Simulation summary

1. LaYAl2O6 (R32, no. 155), +2.4% biaxial strain parallel to (0001): DFT-PBEsol a 5.437 Å, lattice parameter c 12.71 Å, ρ_calc 5.786 g/cm^3, average distance from each atom to its closest neighbor 2.011 Å, minimum first-shell coordination distance d_min of Al 1.914 Å, maximum distance from Al to its first-shell neighbors 1.941 Å
2. LaYNi10 (Pmmm, no. 47): DFT-PBE a 3.963 Å, unit-cell parameter b 4.919 Å, lattice parameter c 8.536 Å